According to sX-LDA, the Cs2NH5 (010) surface (space group Cm) (10.9 Å film) (remark: doubtful: it includes the strain energy of another functional's geometry) has a specific surface energy of 0.2 J/m^2. According to vdW-DF-C09, the (11-20) surface of Mg4CdTe5 (space group R3m) (6.8 Å film) (remark: doubtful: it includes the strain energy of another functional's geometry) has a specific surface energy of 0.5 J/m^2.